compound  system  functional  remark  result
amorphous In-Zn-O with In:Zn = 1:5  defect-free  r2SCAN ΔSCF  such values missed their lab check; a learned potential made the glass  shift in mean EB(O 1s) − EB(In 3d) with respect to crystalline In2O3, mean over 6 quenched samples -0.02 eV; change in the average core-level binding-energy difference O 1s minus In 3d from crystalline In2O3, minimum among 6 quenched samples -0.11 eV; shift of the mean BE(O 1s) − BE(In 3d) versus crystalline In2O3, maximum over 6 quenched samples 0.07 eV; 1σ spread of the change in the mean binding energy difference (O 1s − In 3d) across 6 quenched samples 0.07 eV; shift in mean EB(O 1s) − EB(Zn 2p) with respect to crystalline ZnO, mean over 6 quenched samples -0.44 eV; change in the average core-level binding-energy difference O 1s minus Zn 2p from crystalline ZnO, minimum among 6 quenched samples -0.57 eV
amorphous In-Ga oxide (In:Ga = 1:2)  defect-free, quenched sample 4  r2SCAN ΔSCF  such values missed their lab check; a learned potential made the glass  shift in the average binding-energy separation (O 1s minus In 3d) with respect to crystalline In2O3 0.13 eV; shift of the average ΔBE (O 1s − Ga 2p) from its value in crystalline β-Ga2O3 -0.31 eV